DFT results

Q: What does r2SCAN with semicore states give for an O atom (bonded to 1 In, 1 Ga and 1 Zn at 1.85 to 2.06 Å) in amorphous InGaZnO₄ with a low mass density of 5.53 g cm⁻³ (no defects, quench #8) (remark: such values missed their lab check; a learned potential made the glass)?
A: The ¹⁷O quadrupolar coupling constant C_Q is 4.99 MHz.